Calculated properties

With r2SCAN meta-GGA, we obtain for orthorhombic TaZn$_5$Ga$_3$ (Cmcm) a magnetization M of 0.00 Bohr magnetons per atom. Calculations on monoclinic SrHfV$_2$O$_8$ (C2/m) with r2SCAN meta-GGA yield a magnetization M of 0.00 Bohr magnetons per atom. Calculations on YFe2Ge2 (I4/mmm) with DFT (PBE) yield a magnetization M of 0.00 Bohr magnetons per atom. Calculations on hexagonal PrZn$_3$As$_3$ (P6$_3$/mmc) with DFT (PBE) (remark: 4f moments left out) yield a magnetization M of 0.00 Bohr magnetons per atom. With r2SCAN meta-GGA, we obtain for orthorhombic ZrTaNi (Pnma) a magnetization M of 0.00 Bohr magnetons per atom. With DFT (PBE), we obtain for hexagonal ThBeSi (P6$_3$/mmc) a magnetization M of 0.00 Bohr magnetons per atom. With r2SCANh, we obtain for tetragonal NaBaNbS$_4$ (I$\bar{4}$) a magnetization M of 0.00 Bohr magnetons per atom. Calculations on BiMnF8 (C2/m) with r2SCAN+U yield a magnetization M of 0.00 Bohr magnetons per atom. Calculations on rhombohedral NaAu$_3$Si (R$\bar{3}$m) with r2SCAN meta-GGA yield a magnetization M of 0.00 Bohr magnetons per atom. With r2SCAN+U, we obtain for rhombohedral Co$_3$MnO$_4$ (R$\bar{3}$m) a magnetization M of 0.00 Bohr magnetons per atom. Calculations on Zr2Ir2Si (C2/c) with DFT (PBE) yield a magnetization M of 0.00 Bohr magnetons per atom. Calculations on tetragonal ScMn$_4$Zn$_4$Ga$_4$ (I4/mmm) with r2SCAN meta-GGA yield a magnetization M of 0.00 Bohr magnetons per atom. With HSE06 hybrid DFT, we obtain for orthorhombic TiNF (Pbcm) a magnetization M of 0.00 Bohr magnetons per atom. Calculations on tetragonal Sr$_3$Co$_2$N$_4$ (I4/mmm) with r2SCAN meta-GGA yield a magnetization M of 0.00 Bohr magnetons per atom. Calculations on trigonal Na$_2$PdC$_2$ (P$\bar{3}$m1) with r2SCAN+rVV10 yield a magnetization M of 0.00 Bohr magnetons per atom. With r2SCAN+rVV10, we obtain for tetragonal CsLa$_2$Br$_4$Cl (I4/mcm) a magnetization M of 0.00 Bohr magnetons per atom.